Simulation summary

Compound, Space group, Case, Theory, Result
Co₄GeSi₃, P2₁, "uniaxial [001] strain of +1.5%, laterally clamped", GFN1-xTB (tight binding), "energy relative to the unstrained cell 2.283 meV/atom; uniaxial stress, positive in tension 3.872 GPa"
NaHgCrF₆, P4₂nm, -, PBE+U, formation energy -2.6 eV per atom